Q: What does r2SCAN+rVV10 give for bis(cyclopentadienyl)ruthenium adsorbed on bare C54-TiSi2(001) (1.57 nm² cell) (remark: includes a rearrangement of the surface; the adsorbed molecule has a nearly broken bond; the slab has a lower form)?
A: The shortest distance from the molecule's Ru to the surface's Si is 2.34 angstrom, the shortest distance from the molecule's H to the surface's Ti is 1.90 angstrom, the shortest distance from the molecule's C to the surface's Ti is 2.36 angstrom, the relative lengthening of the molecule's most elongated Ru-C bond upon adsorption is 84 % and the net Bader charge of the adsorbed molecule is -0.99 e.